DFT results

Within r2SCAN, a Si dangling bond (backed by one Ge, one O and one Si) near the interface of SiO2 on Si0.5Ge0.5(001) strained to Si (0.7 Å into the Si0.5Ge0.5 from interface 2, total charge +1, reaction: Si-H → bare Si + H in a nearby bond) (remark: one path at one site in one model; the products have a lower arrangement; the same calculation in HSE06 missed its lab check) is found to have a reverse barrier of 0.21 eV.

An O atom (of a hydroxyl; neighbours Ga at 1.88 Å (which has 4 O), Ga at 2.06 Å (6 O), In at 2.57 Å (6 O); H at 1.015 Å; 1.01 Å from the defect) at interstitial H (charge -1; as a hydroxyl; nearest metals Ga at 2.4 Å, Ga at 2.5 Å, Ga at 2.7 Å, In at 2.8 Å and Ga at 2.9 Å) in am-InGaZnO4 was studied in LAK on r2SCAN geometries (remark: such values missed their lab check; a learned potential made the glass; it may ionize in a larger cell; metals trap two of the electrons, and in HSE06 such forms are almost never as stable as charge +1), where its quadrupole coupling C_Q of ¹⁷O equals 4.57 MHz and its field-gradient asymmetry η equals 0.72.